Relaxed structures from a DFT study of these cases:
- Al on Zn's site with added H near the interface of amorphous Al2O3 on ZnO(11-20)
- Al on Zn's site near the interface of amorphous Al2O3 on ZnO(11-20)

They can include metastable forms and reference structures, such as a clean host or a free molecule. Learned potentials proposed many of the starting structures, and made any amorphous part.

A periodic cell (Al51HO139Zn63, charge +2), relaxed in r2SCAN:
254
Lattice="11.2082 0 0 0 10.4233 0 0 0 24.4161" pbc="T T T"
Zn 7.511 2.7 0.238
O 3.93 7.157 0.516
O 9.659 1.732 0.589
Zn 3.811 5.157 0.614
O 7.551 10.048 0.603
Zn 9.541 10.2 0.581
O 7.538 4.593 0.727
Zn 1.844 2.612 0.784
O 1.852 4.615 0.76
O 9.454 7.274 0.844
Zn 1.979 7.909 0.762
Zn 7.622 7.926 0.817
O 1.99 9.808 0.811
Zn 3.734 0.073 0.921
O 3.765 2.08 0.855
Zn 9.293 5.242 0.931
O 6.694 2.079 2.21
Zn 10.322 2.525 2.245
Zn 4.807 7.801 2.238
Zn 6.713 0.129 2.295
O 4.707 4.652 2.298
Zn 6.614 5.208 2.255
O 4.865 9.79 2.334
O 10.367 9.768 2.344
Zn 1.013 10.401 2.335
O 1.015 1.964 2.39
Zn 4.859 2.687 2.394
O 10.391 4.518 2.381
O 1.107 7.178 2.433
O 6.663 7.204 2.363
Zn 10.464 7.811 2.422
Zn 1.019 5.226 2.46
Zn 7.59 2.635 3.844
O 9.447 1.969 3.934
O 7.558 4.603 3.937
Zn 3.848 5.239 3.948
O 3.895 7.215 3.912
O 7.579 9.8 3.922
Zn 3.9 10.407 3.921
Zn 9.441 10.419 3.924
O 3.886 1.966 3.966
Zn 2.008 2.574 3.96
O 2.006 4.551 4.011
Zn 9.434 5.17 3.981
O 9.458 7.149 3.996
Zn 2.028 7.839 4.008
Zn 7.6 7.815 3.958
O 2.027 9.809 3.981
Zn 6.693 0.008 5.543
O 6.69 1.979 5.534
Zn 4.83 2.617 5.549
Zn 10.4 2.581 5.526
Zn 6.668 5.225 5.54
Zn 4.816 7.797 5.538
O 10.401 9.748 5.54
Zn 1.036 10.406 5.537
O 1.062 1.955 5.594
O 4.799 4.588 5.57
O 10.399 4.553 5.602
Zn 1.055 5.181 5.601
O 1.075 7.157 5.614
O 6.682 7.201 5.614
Zn 10.41 7.765 5.577
O 4.828 9.78 5.579
Zn 3.712 0.036 6.979
Zn 7.65 2.625 7.099
O 9.492 1.919 7.19
O 3.883 1.965 7.19
Zn 1.997 2.6 7.179
O 2.001 4.564 7.232
O 7.618 4.581 7.162
Zn 3.87 5.152 7.189
Zn 9.5 5.179 7.227
O 3.876 7.146 7.175
O 9.493 7.161 7.23
Zn 1.999 7.758 7.218
Zn 7.627 7.778 7.217
O 1.939 9.739 7.185
O 7.659 9.772 7.172
Zn 9.596 10.367 7.171
H 5.417 9.982 8.673
O 1.12 1.92 8.824
O 6.752 1.947 8.796
Zn 4.865 2.532 8.782
Zn 10.446 2.539 8.788
O 4.819 4.5 8.829
O 10.436 4.511 8.843
Zn 6.685 5.174 8.766
Zn 4.79 7.596 8.807
Zn 10.437 7.761 8.827
O 4.489 9.743 8.795
Zn 1.092 10.374 8.825
Zn 7.422 0.166 8.861
Zn 1.087 5.156 8.864
O 1.108 7.15 8.89
O 6.682 7.177 8.873
O 10.447 9.747 8.875
O 7.646 4.538 10.333
O 3.965 1.72 10.413
O 9.524 1.823 10.399
Zn 2.097 2.55 10.384
Zn 7.693 2.59 10.43
O 3.912 7.059 10.439
O 9.539 7.088 10.436
O 7.768 9.682 10.447
O 2.194 9.764 10.407
Al 3.875 10.352 10.442
O 2.03 4.508 10.471
Zn 3.908 5.089 10.479
Zn 9.53 5.101 10.497
Zn 2.075 7.728 10.466
Zn 7.661 7.713 10.499
Zn 9.643 10.253 10.638
O 5 9.623 11.521
O 1.235 1.785 12.011
Zn 10.554 2.391 11.956
Zn 6.792 5.081 12.037
O 6.785 1.817 12.054
O 4.909 4.441 12.093
O 10.53 4.355 12.07
Zn 10.454 7.593 12.101
Zn 4.861 7.769 12.068
Zn 4.892 2.411 12.167
Zn 1.138 5.138 12.21
O 6.717 7.062 12.248
O 1.232 7.186 12.229
O 10.57 9.576 12.236
Zn 1.219 10.224 12.199
Zn 6.715 10.207 12.161
O 8.038 4.107 13.105
O 9.218 6.498 13.204
O 8.068 9.264 13.199
O 2.731 9.41 13.202
O 2.483 4.199 13.294
O 9.342 1.519 13.406
O 3.607 1.629 13.405
Al 7.785 2.431 13.434
O 3.783 6.77 13.389
Al 2.076 2.489 13.476
Al 4.019 5.011 13.609
Al 7.851 7.554 13.582
Al 2.326 7.746 13.577
Al 9.676 4.82 13.659
Al 9.607 9.935 13.935
Al 3.772 0.052 14.19
O 0.618 2.874 14.352
O 0.233 5.534 14.353
O 5.456 10.085 14.37
O 11.175 0.268 14.601
O 6.806 1.991 14.81
Al 10.426 1.955 14.844
O 9.971 8.335 14.837
O 4.909 4.172 14.856
O 9.538 3.682 15.074
O 1.405 8.12 15.09
Al 11.177 7.059 15.173
O 7.518 7.345 15.327
Al 6.781 0.254 15.354
Al 1.284 4.314 15.379
O 8.565 10.39 15.501
O 2.63 0.266 15.634
O 2.756 5.526 15.67
Al 1.028 9.838 15.72
Al 6.185 3.218 15.948
O 2.467 2.991 15.975
O 6.869 4.868 16.247
Al 3.79 4.128 16.291
O 4.961 7.718 16.308
Al 8.982 7.789 16.277
Al 6.305 6.54 16.424
O 10.162 1.803 16.598
O 10.307 6.652 16.641
Al 9.938 3.554 16.81
Al 3.194 1.543 16.93
O 4.701 2.645 16.916
O 0.318 4.369 16.896
O 6.324 0.065 17.035
Al 3.441 6.729 16.975
Al 9.46 0.179 17.093
O 11.148 9.744 17.198
O 7.312 2.754 17.338
O 4.546 5.362 17.471
Al 5.028 9.114 17.649
O 1.732 6.799 17.72
O 8.745 8.81 17.672
O 3.923 0.055 17.862
Al 7.424 4.593 17.922
Al 0.171 5.903 18.007
O 7.212 6.613 17.984
Al 7.019 1.265 18.213
O 9.188 4.45 18.163
O 2.129 1.569 18.441
O 3.885 7.874 18.41
O 8.669 0.739 18.61
O 2.787 4.132 18.876
Al 7.609 8.11 18.874
Al 11.114 9.028 18.865
Al 1.318 3.042 19.113
Al 4.502 4.511 19.064
O 10.687 7.305 19.125
O 6.155 9.119 19.137
Al 2.829 0.127 19.229
O 6.26 4.18 19.228
Al 2.365 7.636 19.153
O 10.854 2.388 19.35
O 1.64 9.228 19.309
O 0.396 4.747 19.424
Al 9.966 3.95 19.759
O 6.279 1.482 19.9
Al 9.678 1.261 20.088
O 10.386 9.95 20.183
O 8.639 2.778 20.312
Al 6.965 3.136 20.519
O 2.179 6.631 20.495
O 8.158 7.737 20.496
Al 5.734 10.265 20.454
Al 2.311 4.795 20.686
Al 9.798 6.961 20.651
O 3.927 10.299 20.666
O 4.181 4.731 20.801
O 1.761 3.025 20.88
O 9.473 5.233 20.912
O 6.869 4.38 21.807
O 11.033 7.642 21.769
O 6.647 9.654 21.839
O 1.379 0.151 22.023
O 10.135 1.167 21.97
Al 10.874 9.914 21.956
Al 5.279 5.08 22.119
O 5.453 6.841 22.142
Al 7.099 7.783 22.116
Al 1.637 1.956 22.215
Al 1.599 7.089 22.151
Al 3.134 10.105 22.346
O 1.818 5.264 22.375
Al 8.64 4.937 22.505
O 2.927 8.266 22.541
O 3.291 1.567 22.734
O 8.473 6.787 22.784
O 8.771 3.294 23.113
Al 10.105 2.258 23.371
Al 4.573 7.915 23.406
O 10.155 9.216 23.445
O 0.663 2.757 23.506
O 4.622 4.167 23.516
O 6.116 1.567 23.642
O 10.287 5.312 23.601
Al 10.213 7.357 23.557
O 4.512 9.803 23.579
Al 6.356 10.157 23.609
Al 4.545 2.391 23.679
Al 0.829 5.074 23.779
O 6.384 8.243 23.809
O 0.861 6.98 23.921

A periodic cell (Al51HO139Zn63, charge +2), relaxed in HSE06:
254
Lattice="11.2082 0 0 0 10.4233 0 0 0 24.4161" pbc="T T T"
Zn 7.543 2.696 0.229
O 3.947 7.157 0.499
O 9.648 1.742 0.572
Zn 3.832 5.152 0.608
O 7.559 10.037 0.588
Zn 9.549 10.206 0.58
O 1.861 4.626 0.747
O 7.567 4.587 0.714
O 3.775 2.077 0.834
Zn 1.852 2.615 0.772
O 9.469 7.282 0.822
Zn 2.001 7.913 0.767
Zn 7.628 7.918 0.805
O 2.009 9.808 0.814
Zn 3.753 0.069 0.915
Zn 9.317 5.246 0.91
O 6.7 2.067 2.215
Zn 10.334 2.515 2.244
Zn 6.635 5.181 2.247
Zn 4.826 7.794 2.241
Zn 6.718 0.119 2.283
O 4.722 4.639 2.289
O 6.678 7.183 2.342
O 4.866 9.784 2.338
O 10.384 9.766 2.338
Zn 1.032 10.398 2.34
O 1.028 1.964 2.378
Zn 4.864 2.67 2.386
O 10.401 4.514 2.363
O 1.119 7.17 2.422
Zn 10.475 7.809 2.411
Zn 1.03 5.216 2.459
O 9.463 1.946 3.929
Zn 7.604 2.607 3.852
O 7.579 4.578 3.929
Zn 3.865 5.214 3.948
O 3.905 7.194 3.905
Zn 7.619 7.782 3.943
O 7.611 9.769 3.884
Zn 3.897 10.39 3.943
Zn 9.474 10.392 3.946
O 3.892 1.953 3.958
Zn 2.013 2.558 3.963
O 2.015 4.54 4.006
Zn 9.453 5.151 3.979
O 9.486 7.135 3.991
Zn 2.039 7.822 4.005
O 2.022 9.793 3.99
O 6.697 1.94 5.533
Zn 10.41 2.545 5.533
Zn 6.68 5.17 5.539
Zn 4.836 7.773 5.532
Zn 6.705 10.386 5.49
O 1.075 1.933 5.596
Zn 4.832 2.576 5.556
O 10.417 4.524 5.596
O 4.804 4.556 5.576
Zn 1.071 5.159 5.606
O 1.094 7.14 5.619
O 6.695 7.148 5.584
Zn 10.429 7.759 5.581
O 10.411 9.741 5.588
O 4.836 9.755 5.577
Zn 1.062 10.379 5.578
Zn 7.65 2.541 7.13
O 7.646 9.711 7.12
Zn 3.842 10.384 7.115
O 3.89 1.93 7.194
O 9.507 1.892 7.195
Zn 2.017 2.565 7.177
O 2.02 4.538 7.237
O 7.629 4.514 7.16
Zn 9.505 5.128 7.218
Zn 3.887 5.154 7.195
O 3.913 7.143 7.189
O 9.515 7.114 7.227
Zn 2.035 7.743 7.213
Zn 7.648 7.727 7.18
O 2.007 9.723 7.208
Zn 9.524 10.338 7.226
Zn 6.661 10.362 8.62
O 1.129 1.895 8.836
O 6.715 1.881 8.798
Zn 4.857 2.519 8.776
Zn 10.448 2.497 8.79
O 4.809 4.477 8.841
O 10.45 4.474 8.846
Zn 6.681 5.102 8.751
O 6.702 7.094 8.835
Zn 4.851 7.742 8.781
Zn 10.469 7.728 8.807
O 4.751 9.791 8.823
Zn 1.127 10.346 8.825
Zn 1.101 5.127 8.861
O 1.138 7.126 8.892
O 10.472 9.712 8.897
O 7.691 9.566 10.193
O 7.634 4.465 10.343
O 3.992 1.706 10.444
O 9.513 1.804 10.423
Zn 2.123 2.524 10.377
Zn 7.655 2.476 10.405
O 9.574 7.042 10.428
O 3.965 7.082 10.413
Zn 7.691 7.529 10.448
Zn 2.128 7.737 10.437
O 2.294 9.763 10.406
Al 4.01 10.324 10.37
O 2.049 4.494 10.486
Zn 9.523 5.037 10.484
Zn 3.917 5.115 10.465
Zn 9.572 10.256 10.569
H 6.957 9.717 10.808
O 5.144 9.617 11.516
O 1.234 1.788 12.013
Zn 10.546 2.382 11.962
Zn 6.779 5.048 12.034
Zn 4.898 7.728 12.034
O 6.759 1.82 12.14
O 10.539 4.348 12.076
O 4.879 4.478 12.129
Zn 10.48 7.616 12.07
Zn 1.243 10.22 12.135
Zn 4.859 2.466 12.158
Zn 1.145 5.148 12.195
O 6.762 7.044 12.237
O 1.257 7.212 12.216
O 10.545 9.606 12.198
Zn 6.412 10.339 12.756
O 8.047 4.141 13.123
O 9.26 6.524 13.208
O 8.027 9.3 13.161
O 2.752 9.44 13.223
O 2.463 4.219 13.338
O 9.329 1.529 13.426
O 3.594 1.661 13.438
O 3.791 6.803 13.396
Al 2.058 2.505 13.459
Al 7.8 2.477 13.475
Al 7.89 7.572 13.568
Al 2.33 7.774 13.572
Al 9.695 4.834 13.65
Al 3.992 5.045 13.662
Al 9.584 9.974 13.906
Al 3.699 0.106 14.253
O 0.235 5.551 14.339
O 0.624 2.874 14.367
O 5.425 10.189 14.476
O 11.146 0.281 14.603
O 9.939 8.373 14.809
O 6.816 2.033 14.852
Al 10.425 1.968 14.852
O 4.902 4.181 14.881
O 9.538 3.686 15.058
Al 11.143 7.081 15.132
O 1.371 8.144 15.062
O 7.519 7.369 15.31
Al 1.293 4.336 15.358
Al 6.787 0.345 15.481
O 8.539 10.406 15.517
O 2.58 0.295 15.667
O 2.784 5.55 15.65
Al 0.989 9.846 15.718
O 2.447 3.024 16.032
Al 6.163 3.255 15.979
Al 3.781 4.142 16.313
O 6.862 4.894 16.26
O 4.975 7.741 16.335
Al 8.975 7.837 16.265
Al 6.325 6.572 16.426
O 10.147 1.827 16.6
O 10.297 6.7 16.617
Al 9.943 3.584 16.793
O 4.687 2.657 16.933
O 0.302 4.42 16.851
Al 3.17 1.573 16.97
Al 3.45 6.737 16.986
O 6.316 0.108 17.12
Al 9.456 0.203 17.104
O 11.128 9.76 17.198
O 7.294 2.779 17.356
O 4.535 5.367 17.488
O 1.734 6.809 17.7
O 8.728 8.835 17.671
Al 5.012 9.116 17.696
O 3.899 0.054 17.857
Al 7.423 4.617 17.931
Al 0.165 5.923 17.98
O 7.218 6.632 17.985
O 9.184 4.465 18.143
Al 7.037 1.31 18.268
O 3.872 7.873 18.422
O 2.14 1.587 18.489
O 8.681 0.76 18.622
O 2.798 4.146 18.916
Al 7.61 8.124 18.878
Al 11.11 9.039 18.863
Al 1.324 3.068 19.15
Al 4.511 4.524 19.081
O 10.689 7.319 19.112
Al 2.344 7.632 19.146
Al 2.827 0.126 19.24
O 6.267 4.197 19.24
O 6.148 9.112 19.159
O 1.636 9.23 19.296
O 10.866 2.402 19.359
O 0.384 4.754 19.377
Al 9.971 3.965 19.736
O 6.291 1.499 19.935
Al 9.696 1.279 20.098
O 10.393 9.963 20.178
O 8.647 2.794 20.292
Al 6.983 3.16 20.533
O 2.176 6.629 20.489
O 8.168 7.747 20.488
Al 5.742 10.274 20.468
Al 9.807 6.973 20.648
Al 2.357 4.806 20.718
O 3.938 10.302 20.658
O 4.209 4.742 20.816
O 1.756 3.061 20.91
O 9.486 5.245 20.892
O 6.895 4.394 21.813
O 11.048 7.659 21.753
O 6.663 9.656 21.835
Al 10.887 9.923 21.947
O 1.396 0.153 22
O 10.148 1.173 21.958
Al 5.308 5.084 22.133
O 5.471 6.842 22.138
Al 1.612 7.11 22.142
Al 7.111 7.787 22.109
Al 1.651 1.952 22.215
Al 3.15 10.108 22.34
O 1.855 5.295 22.391
Al 8.676 4.949 22.492
O 2.948 8.274 22.521
O 3.309 1.564 22.715
O 8.498 6.798 22.761
O 8.81 3.309 23.085
Al 10.126 2.26 23.363
Al 4.588 7.919 23.396
O 10.171 9.23 23.431
O 0.68 2.711 23.511
O 4.645 4.157 23.509
Al 10.226 7.377 23.543
O 6.132 1.564 23.631
O 10.317 5.331 23.581
O 4.528 9.803 23.566
Al 6.371 10.154 23.602
Al 4.562 2.382 23.668
Al 0.854 5.134 23.784
O 6.397 8.243 23.792
O 0.873 7.014 23.905

A periodic cell (Al51HO139Zn63, charge +2), relaxed in HSE06:
254
Lattice="11.2082 0 0 0 10.4233 0 0 0 24.4161" pbc="T T T"
Zn 7.536 2.694 0.23
O 3.941 7.157 0.498
O 9.635 1.74 0.57
Zn 3.826 5.152 0.604
O 7.546 10.035 0.597
Zn 9.536 10.204 0.579
O 1.853 4.628 0.743
O 7.555 4.586 0.717
O 3.767 2.078 0.832
Zn 1.844 2.616 0.769
O 9.46 7.283 0.819
Zn 1.994 7.915 0.763
Zn 7.619 7.92 0.808
O 2.001 9.811 0.816
Zn 3.745 0.07 0.914
Zn 9.307 5.246 0.904
O 6.69 2.069 2.218
Zn 10.322 2.52 2.24
Zn 6.626 5.187 2.25
Zn 4.816 7.798 2.239
Zn 6.709 0.12 2.297
O 4.713 4.643 2.288
O 6.669 7.19 2.348
O 4.856 9.787 2.34
O 10.369 9.771 2.34
Zn 1.019 10.403 2.338
O 1.016 1.969 2.375
Zn 4.855 2.674 2.383
O 10.389 4.52 2.361
O 1.107 7.175 2.419
Zn 10.463 7.814 2.409
Zn 1.018 5.221 2.453
O 9.452 1.956 3.925
Zn 7.591 2.615 3.854
O 7.567 4.588 3.933
Zn 3.853 5.221 3.943
O 3.892 7.201 3.902
O 7.593 9.783 3.914
Zn 3.886 10.399 3.942
Zn 9.459 10.402 3.947
O 3.878 1.962 3.956
Zn 2 2.567 3.958
O 2.002 4.549 4.004
Zn 9.441 5.162 3.975
O 9.473 7.146 3.99
Zn 2.026 7.831 4
Zn 7.606 7.795 3.95
O 2.009 9.802 3.992
O 6.683 1.955 5.534
Zn 4.821 2.59 5.549
Zn 10.396 2.561 5.528
Zn 6.669 5.184 5.543
Zn 4.825 7.784 5.523
Zn 6.696 10.4 5.537
O 1.061 1.945 5.591
O 10.404 4.54 5.595
O 4.792 4.57 5.572
Zn 1.058 5.175 5.601
O 1.079 7.156 5.616
O 6.684 7.165 5.596
Zn 10.412 7.774 5.581
O 4.825 9.764 5.574
O 10.393 9.757 5.595
Zn 1.048 10.392 5.576
Zn 7.627 2.555 7.135
Zn 3.849 10.4 7.107
O 3.878 1.943 7.192
O 9.489 1.916 7.186
Zn 2.008 2.582 7.166
O 7.609 4.535 7.169
O 2.01 4.555 7.233
Zn 9.484 5.146 7.212
Zn 3.876 5.171 7.188
O 9.493 7.132 7.223
O 3.898 7.16 7.183
Zn 2.02 7.766 7.205
Zn 7.631 7.761 7.191
O 2.005 9.747 7.211
O 7.607 9.742 7.19
Zn 9.486 10.361 7.223
O 1.109 1.919 8.821
O 6.702 1.896 8.794
Zn 4.865 2.547 8.757
Zn 10.428 2.528 8.779
O 4.81 4.504 8.833
O 10.431 4.505 8.845
Zn 1.08 5.149 8.848
Zn 6.683 5.156 8.762
Zn 10.442 7.745 8.806
Zn 4.844 7.752 8.764
O 4.748 9.799 8.843
Zn 6.727 10.35 8.805
Zn 1.061 10.374 8.791
O 1.115 7.146 8.879
O 6.699 7.147 8.867
O 10.433 9.727 8.885
O 7.632 4.489 10.337
Al 3.885 10.386 10.256
O 3.954 1.737 10.422
O 9.512 1.826 10.406
Zn 7.664 2.513 10.373
Zn 2.08 2.562 10.366
O 3.938 7.075 10.388
O 9.549 7.083 10.435
Zn 2.096 7.739 10.427
O 7.604 9.691 10.431
O 2.216 9.78 10.385
O 2.019 4.525 10.483
Zn 3.896 5.088 10.455
Zn 9.508 5.085 10.485
Zn 7.691 7.722 10.455
Zn 9.501 10.259 10.553
O 4.817 9.62 11.617
Zn 10.524 2.396 11.948
O 1.216 1.796 11.999
Zn 6.789 5.038 12.028
Zn 4.921 7.513 11.993
O 6.749 1.82 12.079
O 10.527 4.362 12.073
O 4.873 4.489 12.132
Zn 10.456 7.632 12.083
Zn 1.197 10.237 12.134
Zn 4.858 2.454 12.185
Zn 1.127 5.17 12.214
O 6.764 7.045 12.248
O 1.256 7.249 12.221
O 10.53 9.615 12.198
Zn 6.728 10.232 12.157
H 4.115 9.622 12.327
O 8.037 4.115 13.122
O 9.248 6.513 13.214
O 8.042 9.274 13.213
O 2.81 9.468 13.217
O 2.455 4.212 13.314
O 9.323 1.528 13.414
O 3.575 1.665 13.443
Al 7.773 2.444 13.444
Al 2.041 2.506 13.441
O 3.776 6.791 13.398
Al 7.882 7.558 13.59
Al 2.34 7.793 13.571
Al 9.68 4.826 13.651
Al 3.971 5.031 13.685
Al 9.595 9.963 13.917
Al 3.732 0.147 14.324
O 0.254 5.554 14.337
O 0.626 2.872 14.373
O 5.41 10.142 14.403
O 11.16 0.287 14.59
O 6.806 2.006 14.825
Al 10.415 1.971 14.843
O 9.972 8.364 14.815
O 4.9 4.152 14.873
O 9.547 3.693 15.062
Al 11.176 7.08 15.142
O 1.395 8.165 15.057
O 7.54 7.352 15.329
Al 6.772 0.275 15.369
Al 1.294 4.327 15.367
O 8.553 10.396 15.504
O 2.803 5.541 15.624
O 2.574 0.304 15.694
Al 0.984 9.86 15.728
Al 6.171 3.224 15.963
O 2.446 3.026 16.053
Al 3.792 4.132 16.315
O 6.849 4.877 16.255
O 4.983 7.72 16.321
Al 9 7.832 16.266
Al 6.336 6.56 16.431
O 10.148 1.822 16.592
O 10.321 6.696 16.621
Al 9.947 3.577 16.796
O 4.692 2.647 16.936
O 0.305 4.414 16.857
O 6.32 0.076 17.046
Al 3.17 1.581 16.993
Al 3.463 6.735 16.975
Al 9.445 0.201 17.093
O 11.123 9.761 17.196
O 7.295 2.761 17.343
O 4.524 5.358 17.492
O 1.745 6.793 17.689
O 8.738 8.822 17.672
Al 5.027 9.126 17.662
O 3.918 0.067 17.867
Al 7.415 4.593 17.924
Al 0.173 5.915 17.985
O 7.214 6.614 17.993
O 9.179 4.454 18.141
Al 7.016 1.275 18.223
O 3.872 7.889 18.396
O 2.135 1.575 18.502
O 8.667 0.751 18.61
O 2.791 4.132 18.919
Al 7.609 8.114 18.871
Al 11.104 9.036 18.859
Al 4.503 4.513 19.081
O 10.694 7.313 19.111
Al 2.35 7.629 19.132
O 6.155 9.12 19.135
Al 2.831 0.113 19.241
Al 1.317 3.058 19.154
O 6.257 4.18 19.231
O 10.857 2.396 19.349
O 1.634 9.223 19.285
O 0.382 4.748 19.384
Al 9.964 3.959 19.734
O 6.285 1.484 19.906
Al 9.684 1.272 20.087
O 10.386 9.96 20.172
O 8.643 2.787 20.293
Al 6.975 3.141 20.517
O 2.178 6.63 20.479
O 8.165 7.745 20.485
Al 5.741 10.267 20.454
Al 9.803 6.97 20.643
Al 2.346 4.802 20.713
O 3.937 10.29 20.659
O 4.201 4.739 20.814
O 1.744 3.057 20.914
O 9.481 5.242 20.887
O 11.041 7.659 21.749
O 6.887 4.379 21.801
O 6.654 9.652 21.83
Al 10.879 9.92 21.943
O 1.391 0.145 21.998
O 10.141 1.169 21.953
Al 5.304 5.077 22.127
O 5.469 6.835 22.137
Al 1.607 7.111 22.133
Al 7.106 7.783 22.106
Al 1.644 1.943 22.215
Al 3.147 10.103 22.338
O 1.843 5.297 22.383
Al 8.667 4.944 22.483
O 2.945 8.27 22.519
O 3.304 1.558 22.712
O 8.491 6.792 22.756
O 8.805 3.309 23.088
Al 10.118 2.256 23.359
Al 4.584 7.914 23.393
O 10.158 9.229 23.427
O 0.673 2.699 23.512
O 4.639 4.154 23.506
Al 10.217 7.376 23.539
O 6.126 1.56 23.63
O 10.311 5.332 23.579
O 4.522 9.799 23.569
Al 6.364 10.151 23.601
Al 4.555 2.379 23.666
Al 0.848 5.142 23.782
O 6.394 8.241 23.789
O 0.867 7.018 23.9
